DFT results

SiI4 adsorbed on Ru(0001), with a full layer of H in fcc hollows, coverage 0.99 per nm², intact by r2SCAN+rVV10 (remark: at best metastable, as a reacted form is lower in r2SCAN+rVV10) → surface distortion energy 0.00 eV, E(adsorbate in adsorbed geometry) − E(relaxed free adsorbate) 0.00 eV, adsorbate-surface interaction energy relative to the deformed fragments -0.67 eV, nonlocal vdW term of the adsorption energy -0.55 eV, change in zero-point energy upon adsorption 0.00 eV, highest normal-mode wavenumber of the adsorbate in the harmonic approximation 407 cm^-1
2,2,6,6-tetramethyl-3,5-heptanedione (enol) adsorbed on hydroxylated monoclinic ZrO2(-111), with 4.5 bridging OH per nm², coverage 0.56 per nm², intact by r2SCAN+rVV10 (remark: at best metastable, as a reacted form is lower in r2SCAN+rVV10) → surface distortion energy 0.23 eV, E(adsorbate in adsorbed geometry) − E(relaxed free adsorbate) 0.12 eV, adsorbate-surface interaction energy relative to the deformed fragments -1.73 eV, nonlocal vdW term of the adsorption energy -0.71 eV
Cr(CO)6 adsorbed on bare Ge(100), with buckled dimers (p(2×2)), coverage 0.78 per nm², intact by r2SCAN+rVV10 → surface distortion energy 0.01 eV, E(adsorbate in adsorbed geometry) − E(relaxed free adsorbate) 0.01 eV, adsorbate-surface interaction energy relative to the deformed fragments -0.50 eV, nonlocal vdW term of the adsorption energy -0.37 eV
atomic Cl adsorbed on bare AlN(10-10), coverage 1.08 per nm² by r2SCAN+rVV10 → surface distortion energy 0.87 eV, adsorbate-surface interaction energy relative to the deformed fragments -4.14 eV, nonlocal vdW term of the adsorption energy -0.11 eV, change in zero-point energy upon adsorption 0.03 eV, highest normal-mode wavenumber of the adsorbate in the harmonic approximation 534 cm^-1
Rh(111) with adsorbed TiF4 and no other surface species or termination layer, adsorbed as the whole molecule, 1.01 per square nanometre by r2SCAN+rVV10 → surface distortion energy 0.11 eV, E(adsorbate in adsorbed geometry) − E(relaxed free adsorbate) 2.65 eV, adsorbate-surface interaction energy relative to the deformed fragments -3.68 eV, nonlocal vdW term of the adsorption energy -0.44 eV, change in zero-point energy upon adsorption 0.00 eV, highest normal-mode wavenumber of the adsorbate in the harmonic approximation 737 cm^-1
SiMe3(NHSiMe3) adsorbed on bare TiN(100), adsorbed as the whole molecule, 0.86 per square nanometre by r2SCAN+rVV10 → surface distortion energy 0.04 eV, E(adsorbate in adsorbed geometry) − E(relaxed free adsorbate) 0.27 eV, adsorbate-surface interaction energy relative to the deformed fragments -1.29 eV, nonlocal vdW term of the adsorption energy -0.73 eV
SiMe2Cl2 adsorbed on Si(100)-(2×1), with one OH and one H on each dimer, and every OH on the same side of the row, adsorbed as the whole molecule, 0.85 per square nanometre by r2SCAN+rVV10 → surface distortion energy 0.08 eV, E(adsorbate in adsorbed geometry) − E(relaxed free adsorbate) 0.01 eV, adsorbate-surface interaction energy relative to the deformed fragments -0.53 eV, nonlocal vdW term of the adsorption energy -0.26 eV
O3 on anatase TiO2(101) with a fluorinated surface of 5.2 terminal F and 5.2 bridging F per nm², adsorbed as the whole molecule, 0.86 per square nanometre by r2SCAN+rVV10 → surface distortion energy 0.01 eV, E(adsorbate in adsorbed geometry) − E(relaxed free adsorbate) 0.00 eV, adsorbate-surface interaction energy relative to the deformed fragments -0.25 eV, nonlocal vdW term of the adsorption energy -0.14 eV, change in zero-point energy upon adsorption 0.02 eV, highest normal-mode wavenumber of the adsorbate in the harmonic approximation 1242 cm^-1
HfCl4 adsorbed on bare Cu(100), coverage 0.99 per nm², intact by r2SCAN+rVV10 → surface distortion energy 0.33 eV, E(adsorbate in adsorbed geometry) − E(relaxed free adsorbate) 2.68 eV, adsorbate-surface interaction energy relative to the deformed fragments -4.73 eV, nonlocal vdW term of the adsorption energy -0.69 eV, change in zero-point energy upon adsorption 0.01 eV, highest normal-mode wavenumber of the adsorbate in the harmonic approximation 300 cm^-1
CH4/β-Si3N4(0001) with 6.0 NH2 and 6.0 NH per nm², adsorbed as the whole molecule, 0.67 per square nanometre by r2SCAN+rVV10 → surface distortion energy 0.00 eV, E(adsorbate in adsorbed geometry) − E(relaxed free adsorbate) 0.00 eV, adsorbate-surface interaction energy relative to the deformed fragments -0.15 eV, nonlocal vdW term of the adsorption energy -0.09 eV, change in zero-point energy upon adsorption 0.02 eV, highest normal-mode wavenumber of the adsorbate in the harmonic approximation 3154 cm^-1
Ti(0001) with adsorbed MoO2Cl2 and no other surface species or termination layer, adsorbed as the whole molecule, 0.84 per square nanometre by r2SCAN+rVV10 (remark: partly dissociated, with a bond stretched by over 18%; the slab's magnetism is unchecked; the slab's magnetism is probably much exaggerated) → surface distortion energy 0.60 eV, E(adsorbate in adsorbed geometry) − E(relaxed free adsorbate) 8.85 eV, adsorbate-surface interaction energy relative to the deformed fragments -18.94 eV, nonlocal vdW term of the adsorption energy -0.63 eV, change in zero-point energy upon adsorption 0.01 eV, highest normal-mode wavenumber of the adsorbate in the harmonic approximation 544 cm^-1
adsorbed SiF4 on the hydroxylated (-111) surface of monoclinic HfO2, with 2.3 terminal and 2.3 bridging OH groups per nm², adsorbed as the whole molecule, 0.76 per square nanometre by r2SCAN+rVV10 → surface distortion energy 1.77 eV, E(adsorbate in adsorbed geometry) − E(relaxed free adsorbate) 4.13 eV, adsorbate-surface interaction energy relative to the deformed fragments -8.19 eV, nonlocal vdW term of the adsorption energy -0.37 eV, change in zero-point energy upon adsorption 0.04 eV, highest normal-mode wavenumber of the adsorbate in the harmonic approximation 854 cm^-1
aniline adsorbed on amorphous Al2O3 with 7.2 F per nm², adsorbed as the whole molecule, 0.90 per square nanometre by r2SCAN+rVV10 (remark: one small patch, and a learned potential made the glass; the surface is metastable, as it has a lower form; a bond of the surface opens) → surface distortion energy 0.62 eV, E(adsorbate in adsorbed geometry) − E(relaxed free adsorbate) 0.08 eV, adsorbate-surface interaction energy relative to the deformed fragments -2.70 eV, nonlocal vdW term of the adsorption energy -0.39 eV
Hf(NMe2)4 adsorbed on hydroxylated bixbyite In2O3(111), with 3.4 bridging OH per nm², coverage 0.56 per nm², intact by r2SCAN+rVV10 (remark: at best metastable, as a reacted form is lower in r2SCAN+rVV10; a bond of the surface opens) → surface distortion energy 1.85 eV, E(adsorbate in adsorbed geometry) − E(relaxed free adsorbate) 2.47 eV, adsorbate-surface interaction energy relative to the deformed fragments -6.68 eV, nonlocal vdW term of the adsorption energy -1.10 eV
AlMe3 adsorbed on α-cristobalite SiO2(101) with 2.4 OSiMe3 and 2.4 OH per nm², adsorbed as the whole molecule, 0.61 per square nanometre by r2SCAN+rVV10 (remark: distant slab atoms move, so it may depend on the cell's size; one of several forms of this termination) → surface distortion energy 0.41 eV, E(adsorbate in adsorbed geometry) − E(relaxed free adsorbate) 0.25 eV, adsorbate-surface interaction energy relative to the deformed fragments -1.64 eV, nonlocal vdW term of the adsorption energy -0.53 eV
Ti(NMe2)4 adsorbed on hydroxylated bixbyite Y2O3(111), with 3.1 bridging OH per nm², adsorbed as the whole molecule, 0.52 per square nanometre by r2SCAN+rVV10 → surface distortion energy 0.59 eV, E(adsorbate in adsorbed geometry) − E(relaxed free adsorbate) 1.72 eV, adsorbate-surface interaction energy relative to the deformed fragments -4.19 eV, nonlocal vdW term of the adsorption energy -0.93 eV
O2 on clean α-MoO3(010), adsorbed as the whole molecule, 0.77 per square nanometre by r2SCAN+rVV10 → surface distortion energy 0.01 eV, E(adsorbate in adsorbed geometry) − E(relaxed free adsorbate) 0.00 eV, adsorbate-surface interaction energy relative to the deformed fragments -0.15 eV, nonlocal vdW term of the adsorption energy -0.10 eV, change in zero-point energy upon adsorption 0.02 eV, highest normal-mode wavenumber of the adsorbate in the harmonic approximation 1626 cm^-1
Cl-adsorbed freestanding monolayer WSe2, 0.66 adsorbates per nm² by r2SCAN+rVV10 → surface distortion energy 0.02 eV, adsorbate-surface interaction energy relative to the deformed fragments -1.00 eV, nonlocal vdW term of the adsorption energy -0.12 eV, change in zero-point energy upon adsorption 0.01 eV, highest normal-mode wavenumber of the adsorbate in the harmonic approximation 247 cm^-1
B2H6 on the (0001) face of hydroxylated hexagonal La2O3 with 10.0 OH/nm², adsorbed as the whole molecule, 0.83 per square nanometre by r2SCAN+rVV10 (remark: one of several forms of this termination; the surface is metastable, as it has a lower form; at best metastable, as a reacted form is lower in r2SCAN+rVV10) → surface distortion energy 0.04 eV, E(adsorbate in adsorbed geometry) − E(relaxed free adsorbate) 0.01 eV, adsorbate-surface interaction energy relative to the deformed fragments -0.44 eV, nonlocal vdW term of the adsorption energy -0.22 eV
trisilylamine adsorbed on bare NiAl(110), adsorbed as the whole molecule, 1.08 per square nanometre by r2SCAN+rVV10 (remark: at best metastable, as a reacted form is lower in r2SCAN+rVV10) → surface distortion energy 0.00 eV, E(adsorbate in adsorbed geometry) − E(relaxed free adsorbate) 0.07 eV, adsorbate-surface interaction energy relative to the deformed fragments -0.59 eV, nonlocal vdW term of the adsorption energy -0.39 eV
AlMe2Cl adsorbed on Mo(110), with half a layer of O in threefold hollows (2×1), adsorbed as the whole molecule, 0.89 per square nanometre by r2SCAN+rVV10 (remark: at best metastable, as a reacted form is lower in r2SCAN+rVV10) → surface distortion energy 0.32 eV, E(adsorbate in adsorbed geometry) − E(relaxed free adsorbate) 1.00 eV, adsorbate-surface interaction energy relative to the deformed fragments -3.43 eV, nonlocal vdW term of the adsorption energy -0.49 eV
PH3 on a (2×1)-O overlayer at threefold hollows on W(110), θ_O = 1/2 ML, adsorbed as the whole molecule, 0.88 per square nanometre by r2SCAN+rVV10 (remark: at best metastable, as a reacted form is lower in r2SCAN+rVV10) → surface distortion energy 0.24 eV, E(adsorbate in adsorbed geometry) − E(relaxed free adsorbate) 0.08 eV, adsorbate-surface interaction energy relative to the deformed fragments -1.54 eV, nonlocal vdW term of the adsorption energy -0.26 eV, change in zero-point energy upon adsorption 0.10 eV, highest normal-mode wavenumber of the adsorbate in the harmonic approximation 2453 cm^-1
SiH2Cl2 on GaN(0001) with the top Ga atoms 75% NH2- and 25% NH3-covered, adsorbed as the whole molecule, 0.95 per square nanometre by r2SCAN+rVV10 (remark: the slab has an unscreened polarization field) → surface distortion energy 0.01 eV, E(adsorbate in adsorbed geometry) − E(relaxed free adsorbate) 0.00 eV, adsorbate-surface interaction energy relative to the deformed fragments -0.39 eV, nonlocal vdW term of the adsorption energy -0.23 eV, change in zero-point energy upon adsorption 0.01 eV, highest normal-mode wavenumber of the adsorbate in the harmonic approximation 2285 cm^-1
SF6 adsorption complex on Si0.5Ge0.5(100)-(2x1) at an hydrogen coverage of one atom per dimer atom, adsorbed as the whole molecule, 0.82 per square nanometre by r2SCAN+rVV10 (remark: one random arrangement of the alloy; at best metastable, as a reacted form is lower in r2SCAN+rVV10) → surface distortion energy 0.00 eV, E(adsorbate in adsorbed geometry) − E(relaxed free adsorbate) 0.00 eV, adsorbate-surface interaction energy relative to the deformed fragments -0.25 eV, nonlocal vdW term of the adsorption energy -0.20 eV
HfCl4 adsorbed on bare Al(111), coverage 0.91 per nm², intact by r2SCAN+rVV10 → surface distortion energy 0.21 eV, E(adsorbate in adsorbed geometry) − E(relaxed free adsorbate) 2.46 eV, adsorbate-surface interaction energy relative to the deformed fragments -3.55 eV, nonlocal vdW term of the adsorption energy -0.46 eV, change in zero-point energy upon adsorption 0.01 eV, highest normal-mode wavenumber of the adsorbate in the harmonic approximation 344 cm^-1
SiMe3(NHSiMe3) adsorbed on bare Ir(111), adsorbed as the whole molecule, 0.98 per square nanometre by r2SCAN+rVV10 (remark: at best metastable, as a reacted form is lower in r2SCAN+rVV10) → surface distortion energy 0.00 eV, E(adsorbate in adsorbed geometry) − E(relaxed free adsorbate) 0.09 eV, adsorbate-surface interaction energy relative to the deformed fragments -1.04 eV, nonlocal vdW term of the adsorption energy -0.76 eV
SiPh(OMe)3 adsorbed on bare Co(0001), coverage 0.68 per nm², intact by r2SCAN+rVV10 → surface distortion energy 0.33 eV, E(adsorbate in adsorbed geometry) − E(relaxed free adsorbate) 1.07 eV, adsorbate-surface interaction energy relative to the deformed fragments -4.26 eV, nonlocal vdW term of the adsorption energy -1.19 eV
clean NiSi(010) with adsorbed H2O, face indexed in Pnma with b the shortest axis, adsorbed as the whole molecule, 0.89 per square nanometre by r2SCAN+rVV10 (remark: the thin slab distorts; the surface is metastable, as it has a lower form) → surface distortion energy 0.05 eV, E(adsorbate in adsorbed geometry) − E(relaxed free adsorbate) 0.07 eV, adsorbate-surface interaction energy relative to the deformed fragments -0.93 eV, nonlocal vdW term of the adsorption energy -0.14 eV, change in zero-point energy upon adsorption 0.06 eV, highest normal-mode wavenumber of the adsorbate in the harmonic approximation 3671 cm^-1
Ni(111) with adsorbed O2 and no other surface species or termination layer, adsorbed as the whole molecule, 1.20 per square nanometre by r2SCAN+rVV10 (remark: at best metastable, as a reacted form is lower in r2SCAN+rVV10) → surface distortion energy 0.12 eV, E(adsorbate in adsorbed geometry) − E(relaxed free adsorbate) 1.42 eV, adsorbate-surface interaction energy relative to the deformed fragments -3.31 eV, nonlocal vdW term of the adsorption energy -0.18 eV, change in zero-point energy upon adsorption 0.04 eV, highest normal-mode wavenumber of the adsorbate in the harmonic approximation 717 cm^-1
HfCl4 adsorbed on diamond(111), with one H on each top C atom, coverage 1.14 per nm², intact by r2SCAN+rVV10 → surface distortion energy 0.00 eV, E(adsorbate in adsorbed geometry) − E(relaxed free adsorbate) 0.00 eV, adsorbate-surface interaction energy relative to the deformed fragments -0.39 eV, nonlocal vdW term of the adsorption energy -0.33 eV, change in zero-point energy upon adsorption 0.01 eV, highest normal-mode wavenumber of the adsorbate in the harmonic approximation 399 cm^-1
Zr(NMe2)4 adsorbed on a free monolayer of MoS2, adsorbed as the whole molecule, 0.72 per square nanometre by r2SCAN+rVV10 → surface distortion energy 0.00 eV, E(adsorbate in adsorbed geometry) − E(relaxed free adsorbate) 0.37 eV, adsorbate-surface interaction energy relative to the deformed fragments -1.20 eV, nonlocal vdW term of the adsorption energy -0.82 eV
SiH3(NiPr2) adsorbed on bare InP(110), coverage 0.68 per nm², intact by r2SCAN+rVV10 → surface distortion energy 0.26 eV, E(adsorbate in adsorbed geometry) − E(relaxed free adsorbate) 0.28 eV, adsorbate-surface interaction energy relative to the deformed fragments -1.40 eV, nonlocal vdW term of the adsorption energy -0.54 eV